H6AlO4I in C2/c, No. 15, Te_I defect, 1/4 substitution
functional: HSE06
a-axis length: 9.585 angstrom
unit-cell parameter b: 13.79 angstrom
lattice parameter c: 5.221 angstrom
doped-site bond distance d_avg, averaged over the 6 nearest neighbours: 2.648 angstrom
relative change in volume per atom: -0.621 %

Sn2S3Te in P3m1, No. 156, Ge_Sn defect (next to 3 S and 3 Te), 1/8 substitution
functional: r²SCAN+D3(BJ)
a-axis length: 3.724 angstrom
lattice parameter c: 12.40 angstrom
doped-site bond distance d_avg, averaged over the 6 nearest neighbours: 2.669 angstrom
relative change in volume per atom: -1.446 %

Rh4Y2MgP3 in C222, No. 21, Lu_Y defect, 1/6 substitution
functional: r²SCAN
a-axis length: 5.528 angstrom
unit-cell parameter b: 5.530 angstrom
lattice parameter c: 10.67 angstrom
doped-site bond distance d_avg, averaged over the 16 nearest neighbours: 3.140 angstrom
relative change in volume per atom: -0.359 %

In5Ga2As7 in P1, Ge substituting for As (site 7 of 7), 1 in 14
functional: r²SCAN
a-axis length: 4.217 angstrom
unit-cell parameter b: 7.317 angstrom
lattice parameter c: 12.76 angstrom
doped-site bond distance d_avg, averaged over the 4 nearest neighbours: 2.543 angstrom
relative change in volume per atom: 0.080 %

Al12Nb3Ta in P2/m, No. 10
functional: r²SCAN
a-axis length: 5.066 angstrom
unit-cell parameter b: 5.422 angstrom
lattice parameter c: 9.191 angstrom

TiTa3C3Si in Cm, No. 8
functional: PBEsol
a-axis length: 9.960 angstrom
unit-cell parameter b: 3.047 angstrom
lattice parameter c: 6.953 angstrom
density: 10.63 g/cc
mean nearest-neighbor separation: 2.192 angstrom
β (conventional cell): 104.2 deg

Ta2WCu in P4/mmm
functional: r²SCAN
a-axis length: 3.252 angstrom
lattice parameter c: 6.026 angstrom
density: 15.87 g/cc
mean nearest-neighbor separation: 2.745 angstrom
shortest interatomic contact: 2.740 angstrom

CrBaS3 in P63/mmc, No. 194
functional: PBEsol
a-axis length: 6.583 angstrom
lattice parameter c: 5.479 angstrom

Sn5Ge7 in P3, B substituting for Ge (next to 4 Sn), 1 in 21
functional: r²SCAN
a-axis length: 7.304 angstrom
lattice parameter c: 7.011 angstrom
doped-site bond distance d_avg, averaged over the 4 nearest neighbours: 2.294 angstrom
relative change in volume per atom: -2.755 %

Fe3Pt2Pd3 in P-4m2
functional: PBEsol
a-axis length: 3.791 angstrom
lattice parameter c: 7.629 angstrom

Zn5S2SeTe2 in R3m, No. 160
functional: r²SCAN
a-axis length: 4.061 angstrom
lattice parameter c: 49.76 angstrom

dihafnium silicide (Hf2Si) in I4/mcm, No. 140
functional: r²SCAN
a-axis length: 6.551 angstrom
lattice parameter c: 5.163 angstrom
experiment: a = 6.48, c = 5.21 Å (tetragonal)